amorphous In-Zn oxide (In:Zn = 1:5), O atom (neighbours Zn at 1.97 Å (which has 4 O), Zn at 1.98 Å (4 O), Zn at 2.00 Å (3 O), In at 2.14 Å (5 O); 3.66 Å from the defect) at an O vacancy (charge 0; the missing O was bonded to 1 In and 3 Zn; nearest metals Zn at 1.6 Å, Zn at 1.7 Å, In at 2.2 Å, Zn at 2.6 Å and Zn at 3.1 Å)
functional: LAK ΔSCF on r2SCAN geometries
remark: not checked against measurements; a learned potential made the glass
O 1s core-level shift (CLS) from the mean O binding energy in the pristine film: 0.51 eV

SiHCl3 on AlN(0001) where each top Al atom carries either NH2 (three in four) or NH3 (one in four), intact molecule, surface coverage 1.00 nm^-2
functional: HSE06-D3//r2SCAN+rVV10
remark: not checked against measurements; the slab has an unscreened polarization field
adsorption energy (negative if bound): -0.45 eV

Si(100) (2×1) reconstructed surface with every dimer atom capped by one H, reaction Si-H* + Mo(cht)(CO)3 → Si-Mo(CO)3(cht·H)* (Mo(cht)(CO)3 = tricarbonyl(cycloheptatriene)molybdenum), 1.18 nm² periodic slab, gas held at 10 Pa
functional: transition-state theory on HSE06-D3(BJ)//r2SCAN+rVV10
remark: r2SCAN+rVV10 missed its lab check on sticking probabilities
Arrhenius activation energy of the reaction from the adsorbed state at 250 °C: 0.98 eV
log k (base 10, k in s⁻¹) for the surface reaction from the adsorbed state at 250 °C: 3.3
log10 kr (reverse reaction, kr in s⁻¹) at 250 °C: 5.4
log10 of the gross forward rate per site in s⁻¹ at 250 °C, not corrected for the reverse reaction: -4.8

Ti3AlC(001)/monoclinic HfO2(001)/Ti3AlC(001), O atom (bonded to 3 Hf at 2.06 to 2.22 Å; 3.0 Å from the defect's centre; 3.2 Å into the monoclinic HfO2(001) from the electrode's outer plane) at interstitial O (2.1 Å into the monoclinic HfO2(001) from the electrode's outer plane) in a stack
functional: r2SCAN ΔSCF
remark: atoms' shifts narrowly missed their lab check; one small model of the interface; includes a wider rearrangement of the stack; the stack's own moments are left out; the oxide's binding energies are probably too high
O 1s binding energy relative to the Fermi level, calibrated to one measured line: 531.31 eV